Computed values

Within r²SCAN+rVV10, BaScBi in I4/mmm is found to have a log moment slope with log volume of 0.23 and a hydrostatic bulk modulus of 37.9 GPa.
Within r2SCAN meta-GGA, Mn3AuN in No. 221 is found to have a states at the Fermi level of 0.27 per eV per atom.
Within r²SCAN+rVV10, C14H9CuN6S in No. 40 is found to have an electron density of states mass of 2.8 m_e, an effective density of conduction states at 300 K of 1.2e+20 per cm³, a distance to the next conduction band of 0.00 eV, a hole mass of 2.1 m_e, a hole density of states mass of 3.6 m_e and an effective density of valence states at 300 K of 1.7e+20 per cm³.
Within r²SCAN+U, CsPbNpCl6 in No. 74 is found to have a sizes of spin moments (with spin-orbit coupling, Np) of 3.56 μB.
RbCr5Se8 in C2/m was studied in r2SCAN meta-GGA, where its electron effective mass equals 1.50 m_e.
cobalt diphosphide (CoP2) in No. 58 was studied in r2SCAN meta-GGA, where its mean Bader basin volume (Co) equals 9.8 Å³ and its mean Bader basin volume (P) equals 14.5 Å³.
Within r2SCAN meta-GGA, Pd6Cu2Zn in No. 12 is found to have a states at the Fermi level of 0.69 per eV per atom.
Within r²SCAN + SOC, Cs(HF)(H2PO4) in No. 61 is found to have a valence spin splitting of 0.00 meV, a valence spin splitting coefficient α of 0.00 eV Å, a conduction spin splitting of 0.00 meV and a conduction spin splitting coefficient α of 0.00 eV Å.
Within r²SCAN+rVV10, Ag(HF2)F2 in No. 63 is found to have a hole mass (along c) of 1.6 m_e and a hole mass (along a) of 3.8 m_e.
Within r2SCAN meta-GGA, Sc5Ru4In in No. 123 is found to have a resistivity times mean free path along worst axis of 14.8 ×10⁻¹⁶ Ω m².
Within r²SCAN+rVV10, In15Bi4Sb in P4/mmm is found to have a reflectance (450 nm) of 78 %, a reflectance (550 nm) of 79 %, a reflectance (633 nm) of 83 % and a reflectance (650 nm) of 83 %.
V4GaAl4 in No. 139 was studied in r2SCAN meta-GGA, where its resistivity times mean free path along worst axis equals 30.0 ×10⁻¹⁶ Ω m².
Within r2SCAN meta-GGA, Ca2Ir4SnGe3 in No. 115 is found to have an interband ε2 (3 eV) of 9.0 and an interband ε2 (5 eV) of 6.3.
KCoRhF6 in No. 149 was studied in r²SCAN+U, where its magnetisation equals 0.25 T.
Within r²SCAN+rVV10, BaNiPuSe3 in No. 63 is found to have a formation energy of -1.7 eV/atom.
Within r²SCAN+U, MnVF4 in No. 65 is found to have a mean Bader charge (Mn) of 1.66 e, a mean Bader charge (V) of 1.63 e and a mean Bader charge (F) of -0.82 e.
BaCuF5 in No. 12 was studied in r2SCAN meta-GGA, where its bulk modulus equals 58 GPa.
Within HSE06 hybrid DFT, MnSb2H4F16 in No. 2 is found to have a sizes of the largest moments within atomic spheres (Mn) of 4.28 μB.
vaterite-type gadolinium orthoborate in No. 15 was studied in HSE06 hybrid DFT, where its calculated band gap equals 7.0 eV.
Within r²SCAN+U+rVV10, CuRh2F11 in Iba2 is found to have a formation energy of -1.6 eV/atom.
BaCr4Sb2O12 in No. 87 was studied in r²SCAN+U, where its gap slope with pressure equals 20.6 meV/GPa, its calculated gap slope with log volume equals -3.03 eV, its calculated least direct gap slope with log volume equals -2.92 eV, its log moment slope with log volume equals 0.20 and its hydrostatic bulk modulus equals 147 GPa.
Th2H2TeSe2 in R-3m was studied in r²SCAN+rVV10 shifted to the HSE06 gap, where its refractive index at long wavelengths equals 2.78, its electronic permittivity equals 7.73, its refractive index at 589 nm equals 3.01, its birefringence at long wavelengths equals 0.036, its birefringence at 589 nm equals 0.025 and its Abbe number equals 9.5.
FePd4Cu in No. 65 was studied in r2SCAN meta-GGA (remark: metallic, and in good metals electrons carry most of the heat), where its bulk over shear modulus equals 2.91, its longitudinal sound speed equals 4.92 km/s, its transverse sound speed equals 2.39 km/s, its mean sound speed equals 2.68 km/s, its Debye temperature equals 332 K and its minimum lattice thermal conductivity equals 0.93 W/(m K).
Within r2SCAN meta-GGA, YPt7Sn2P2 in I4/mmm is found to have a mean interband ε2 from 800 to 2500 nm of 39.
ZrNb2Ge in No. 63 was studied in r2SCAN meta-GGA, where its interband ε2 (0.5 eV) equals 81, its interband ε2 (0.75 eV) equals 59, its interband ε2 (1 eV) equals 42, its interband ε2 (1.25 eV) equals 35, its interband ε2 (1.5 eV) equals 33 and its interband ε2 (2 eV) equals 22.
Within r2SCAN meta-GGA, La8CoPdPt2 in No. 10 is found to have an electrons per atom (filled shells, Pd 4d) of 9.2, a band centre from the Fermi level (filled shells, Pd 4d) of -3.72 eV, an electrons per atom (filled shells, Pt 5d) of 8.8 and a band centre from the Fermi level (filled shells, Pt 5d) of -3.98 eV.
LaAu2Ge3 in No. 139 was studied in r2SCAN meta-GGA, where its field gradient Vzz (La) equals 0.34 ×10²¹ V/m², its field gradient's asymmetry (La) equals 0.00, its quadrupole coupling size (La) equals 1.70 MHz and its highest NQR line (La) equals 0.365 MHz.
VWMo6 in No. 123 was studied in r2SCAN meta-GGA, where its interband ε2 (0.5 eV) equals 40, its interband ε2 (0.75 eV) equals 24, its interband ε2 (1 eV) equals 28, its interband ε2 (1.25 eV) equals 32, its interband ε2 (1.5 eV) equals 34 and its interband ε2 (2 eV) equals 28.
Within r²SCAN+U, CoPd2F9 in No. 5 is found to have a hole mass (at 20° from a) of 1.7 m_e, a hole mass (along b) of 2.3 m_e and a hole mass (at 20° from the normal to the ab plane) of 5.7 m_e.
Within r²SCAN+rVV10, PtOF2 in Pca21 (remark: elastically unstable) is found to have an elastic constant (C44) of -4.4 GPa, an elastic constant (C55) of 112 GPa and an elastic constant (C66) of 8.4 GPa.
C4H8O8V in Aea2 was studied in r²SCAN+U+rVV10, where its mean Bader charge (V) equals 2.14 e, its mean Bader charge (H) equals 0.39 e, its mean Bader charge (C) equals 1.09 e and its mean Bader charge (O) equals -1.20 e.
Pd5Pt4Ge4 in No. 87 was studied in r2SCAN meta-GGA, where its states at Fermi level with spin-orbit coupling equals 0.28 per eV per atom.